Simulation summary

- rhombohedral SrCaNiSi (R3m): r²SCAN+rVV10 N(E$_{F}$) 0.76 per eV per atom
- monoclinic La$_{12}$Co$_{5}$Ru (C2/m): r²SCAN+rVV10 N(E$_{F}$) 1.01 per eV per atom
- monoclinic BaLaN$_{4}$ (C2): r²SCAN N(E$_{F}$) 0.53 per eV per atom
- tetragonal Zr$_{4}$RuRh$_{3}$ (I4/mmm): r²SCAN N(E$_{F}$) 0.79 per eV per atom